First-principles data

TiSi2O6 (No. 21) (external pressure of 3 GPa) was studied in PBEsol+U, where its V/N equals 15 Å^3/atom.
Within DFT (LDA), bismuth sodium titanate (No. 99) (external pressure of 4 GPa) is found to have a V/N of 11 Å^3/atom.
the titanium vanadium oxide Ti3VO8 (No. 65) ((001) in-plane biaxial strain of -1.2%) was studied in DFT-PBEsol, where its V/N equals 10 Å^3/atom.
the magnesium silicide MgSi2 (No. 166) (+0.8% [0001] uniaxial strain) was studied in DFT-PBEsol, where its V/N equals 19 Å^3/atom.